Computed values

When CoNiCuAl2 (P3m1) (shear strain of +1.5% between the [0001] and [1-100] directions) is calculated with HSE, the average DOS within approximately ±0.2 eV of the Fermi level is 0.373 states/eV per atom, the total energy per atom referenced to zero strain is 0.437 meV atom⁻¹ and the shearing stress is 0.719 GPa.